First-principles data

(100)-oriented In2AlPAs2 surface [I-4m2], 8.3 Å film | r²SCAN | specific surface energy 0.70 J/m^2
Ca2Mn2P2N [C2/m] | GGA-PBEsol | E_f -1.02 eV/atom
Pt2Cu5Zn [Pbam] | HLE17 | mean density of states in a window of roughly ±0.4 eV centred on E_F 0.200 states/eV per atom
CuInS2 (copper indium sulfide), (010) slab, about 8 Å thick (on the ordered crystal's own axes) | WC | CBM depth below vacuum 4.37 eV
NiAgCu2In2 [P3m1], Au substituting for Ag, 1 in 6 | LDA | mean density of states in a window of roughly ±0.4 eV centred on E_F 0.347 states/eV per atom
ScCu5Ga6Si [P1], middle pair | BLYP | mean density of states in a window of roughly ±0.4 eV centred on E_F 0.275 states/eV per atom
FeCo3B2 [Fmm2] | r²SCAN | mean density of states in a window of roughly ±0.4 eV centred on E_F 0.574 states/eV per atom | spin polarisation of the electronic states near the Fermi level -58.01 % | maximum spin magnetic moment on a single atom 2.692 Bohr magnetons
SrHBr2 [Pm] | r²SCAN | effective mass of electrons 0.59 m0